| crystal | symmetry | system | method | result |
|---|---|---|---|---|
| 2H-VTe2 | P63/mmc | - | r2SCAN+rVV10 | calculated smallest direct gap 0.49 eV |
| Ba₂Sr₂Hf₃Nb₄O₁₅ | P4/mmm | (100) slab | r2SCAN meta-GGA | γ_surf 1.31 J m-2 |